We ran r²SCAN on Hg substituting for Ga in In3GaTe4 (space group Cmmm) (1 in 4) and found that its DOS within ~0.4 eV of EF is 0.390 states/eV per atom.
We ran r2SCAN+SOC on neutral interstitial Sr in Sr4Bi2Sb (space group I-42d) (28-atom supercell) and found that its DOS within ~0.4 eV of EF is 0.401 states/eV per atom.
When neutral interstitial In in HfZr6In (space group P-6m2) (24-atom supercell) is calculated with SOGGA, the DOS within ~0.4 eV of EF is 1.084 states/eV per atom.
When ordered GaP0.5Sb0.25As0.25 (space group Pm) is calculated with HSE03, the calculated energy gap is 0.62 eV.